Calculated properties

| Formula | Functional | Remark | Result |
|---|---|---|---|
| cubic GeTe(100)/xenotime TbPO₄(110) | r²SCAN+rVV10 with HSE06 band edges | 4f levels left out | valence band offset of GeTe with respect to TbPO₄ 4.42 eV; conduction band offset of GeTe with respect to TbPO₄ -3.21 eV |
| Fm-3m MgO(100) on F-43m AlAs(110) | r²SCAN+rVV10 with HSE06 band edges | - | valence band offset of MgO with respect to AlAs -2.74 eV; conduction band offset of MgO with respect to AlAs 1.97 eV |
| tetragonal BaTiO₃(110)/cubic GaN(110) | r²SCAN+rVV10 with HSE06 band edges | - | valence band offset of BaTiO₃ with respect to GaN -1.75 eV; conduction band offset of BaTiO₃ with respect to GaN -1.46 eV |
| cubic Dy₂O₃(110)/rhombohedral GeTe(112̄0) | r²SCAN+rVV10 with HSE06 band edges | 4f levels left out | valence band offset of Dy₂O₃ with respect to GeTe -3.09 eV; conduction band offset of Dy₂O₃ with respect to GeTe 1.70 eV |
| monoclinic Ta₂O₅(111)/ferroelectric orthorhombic HfO₂(100), lattice match 2 | r²SCAN+rVV10 with HSE06 band edges | - | valence band offset of Ta₂O₅ with respect to HfO₂ 0.495 eV; conduction band offset of Ta₂O₅ with respect to HfO₂ -0.859 eV |
| P63/mmc WS2(0001) on R-3m GaGeTe(0001) | r²SCAN+rVV10 with HSE06 band edges | - | valence band offset of WS₂ with respect to GaGeTe -0.590 eV; conduction band offset of WS₂ with respect to GaGeTe 0.110 eV |
| I4/mmm Ba3In2O6(001) on Fm-3m PbSe(100) | r²SCAN+rVV10 with HSE06 band edges | - | valence band offset of Ba₃In₂O₆ with respect to PbSe -2.09 eV; conduction band offset of Ba₃In₂O₆ with respect to PbSe -0.289 eV |
| cubic NaBr(110)/orthorhombic Ba₂ZnSb₂(010) | r²SCAN+rVV10 with HSE06 band edges | - | valence band offset of NaBr with respect to Ba₂ZnSb₂ -3.77 eV; conduction band offset of NaBr with respect to Ba₂ZnSb₂ 0.953 eV |